First-principles data

| Compound | Symmetry | Case | Theory | Remark | Calculated bandgap [eV] | observed |
|---|---|---|---|---|---|---|
| Co2Pd2Cu3 | Imm2 | - | DFT-HSE06 | - | 0.0 | - |
| Rb₂LiRhF₆ | Fm3̄m, no. 225 | - | DFT-HSE06 | - | 4.4 | - |
| rock-salt ZnO | Fm3̄m, no. 225 | +1.5% uniaxial strain along [001], other dimensions held | WC | - | 0.8 | unstrained ZnO (hexagonal): band gap = 3.3 eV (4 K, direct) |
| Cd₅HgS₅Te | P3m1, no. 156 | at 8 GPa | DFT-HSE06 | - | 0.5 | - |
| Ag2SnSe2Te | Cmc21 | - | PBE0-1/3 | - | 2.1 | - |
| LaB₆ | Pm3̄m, no. 221 | - | MS0 | - | 0.0 | - |
| Mo₅Ni₂ | C2/m, no. 12 | at 3 GPa | HISS | - | 0.0 | - |
| Cs2K2Zn4Sb3P | Cm | - | DFT (LDA) | - | 0.0 | - |
| ScAuV₂O₇ | C2, no. 5 | - | DD-r2SCANH | - | 3.6 | - |
| Ta₂CrFeRu₂ | C2/m, no. 12 | - | DFT-r2SCAN | doubtful | 0.0 | - |
| ordered Al₀.₅Ga₀.₅Te | Cm, no. 8 | - | HSE06+D3 | - | 1.4 | - |
| AuNiSn₄ | I4̄m2, no. 119 | - | DFT-r2SCAN | - | 0.0 | - |
| Au₆InGe | Pmmm, no. 47 | - | DFT-PBEsol | - | 0.0 | - |
| HfRh₅ | Cmmm, no. 65 | +3% biaxial strain in the (100) plane | vdW-DF-cx | - | 0.0 | - |
| ordered Zr₀.₅Ti₀.₅Se₂ | C2, no. 5 | - | r2SCAN+D3(BJ) | - | 0.2 | - |
| ordered SnS₁.₅Se₀.₅ | P3m1, no. 156 | +2% biaxial strain in the (0001) plane | r2SCAN+D3(BJ) | - | 1.2 | - |
| CrZrN₂ | C2/m, no. 12 | spins up-up-down | DFT-HSE06 | - | 0.0 | - |
| Ba₂TiSnO₆ | P4/mmm, no. 123 | +1.5% uniaxial strain along [001] | DFT (LDA) | - | 1.8 | - |
| Ni₇Al₂ | P3̄m1, no. 164 | - | DFT-PBEsol | - | 0.0 | - |
| Nb₂TaMo₆ | C2/m, no. 12 | - | AM05 | - | 0.0 | - |
| CrMnSb2O8 | Cmmm | - | DFT-HSE06 | - | 2.0 | - |
| La₂TaPt₄Si₃ | P4̄m2, no. 115 | - | DFT-HSE06 | - | 0.0 | - |
| La₂RhIn₄Si₂ | I4/mmm, no. 139 | - | DFT-HSE06 | - | 0.0 | - |
| HfZrTaSe₆ | P3m1, no. 156 | +1% biaxial strain in the (0001) plane | OFR2 | - | 0.0 | - |